Simulation summary

Formula  Space group  Case  experimental value  Theory  Remark  Result
platinum silicide PtSi4  P4/nbm  -4.5% [100] uniaxial strain  -  DFT-PBE  doubtful: the k-mesh, or the interpolation on it, may be too coarse  N(E) within ~0.2 eV of EF 0.302 states/eV per atom
Nb2AlC MAX phase  P63/mmc  -  -  LAK  -  N(E) within ~0.2 eV of EF 0.359 states/eV per atom
HfWO4  P4/mmm  +2% biaxial strain in the (110) plane  -  rSCAN  -  N(E) within ~0.2 eV of EF 0.737 states/eV per atom
RuNiAl3 intermetallic  I4mm  (110) biaxial strain, ε = -2%  -  DFT-PBE  -  N(E) within ~0.2 eV of EF 0.313 states/eV per atom; elastic strain energy 11.74 meV/atom; mean in-plane stress σ∥ (positive = tensile) -7.147 GPa
BeGa2P2S  P-6m2  -  -  DFT-PBE  -  N(E) within ~0.2 eV of EF 0.163 states/eV per atom
MnCoPdNi intermetallic  Pmmm  -  -  DFT-r2SCAN  -  N(E) within ~0.2 eV of EF 0.521 states/eV per atom; mean magnitude of the group velocity on the Fermi surface 4.713 10⁵ m/s; near-EF spin polarization -47.09 %; max. atomic spin moment ms 3.791 μB
GaAlCO  P3m1  +3.6% strain along the [0001] axis, no transverse cell relaxation  -  DFT-PBEsol  -  N(E) within ~0.2 eV of EF 0.091 states/eV per atom; elastic strain energy 4.705 meV/atom; stress along the uniaxial loading direction (positive for tension) 3.453 GPa
Na4MgCd intermetallic  I422  -  -  DFT-PBEsol  -  N(E) within ~0.2 eV of EF 0.465 states/eV per atom
IrCuAl6 intermetallic  P-6m2  pressurized to 5 GPa  -  DFT-r2SCAN  -  N(E) within ~0.2 eV of EF 0.293 states/eV per atom
TiOHCl  Pmm2  -  -  DFT-r2SCAN  -  N(E) within ~0.2 eV of EF 0.134 states/eV per atom; near-EF spin polarization 41.56 %; max. atomic spin moment ms 1.577 μB
rock-salt MnO  Fm-3m  -  ordered moment 4.7 μB (rock-salt, for Mn)  DFT-PBE  not the ground state  N(E) within ~0.2 eV of EF 0.314 states/eV per atom; mean magnitude of the group velocity on the Fermi surface 2.941 10⁵ m/s; near-EF spin polarization 46.76 %; max. atomic spin moment ms 4.797 μB
BaNaP6  Cm  +1.12% shear strain between [001] and [010]  -  DFT (LDA)  -  N(E) within ~0.2 eV of EF 0.191 states/eV per atom
TiTa intermetallic  Cmmm  using the HfTa cell parameters  -  DFT-r2SCAN  -  N(E) within ~0.2 eV of EF 1.869 states/eV per atom; mean magnitude of the group velocity on the Fermi surface 3.292 10⁵ m/s
RuCoSnAl  P4mm  -  -  DFT-PBE  -  N(E) within ~0.2 eV of EF 0.353 states/eV per atom; mean magnitude of the group velocity on the Fermi surface 4.396 10⁵ m/s; near-EF spin polarization 8.83 %; max. atomic spin moment ms 0.514 μB
TiSe2  -  sheet, +1.2% biaxial strain in its plane  -  PW91  -  N(E) within ~0.2 eV of EF 0.242 states/eV per atom; elastic strain energy 1.278 meV/atom; average in-plane stress (tensile positive) 0.873 N/m
GeSi6C  Pm  -  -  PW91  -  N(E) within ~0.2 eV of EF 0.087 states/eV per atom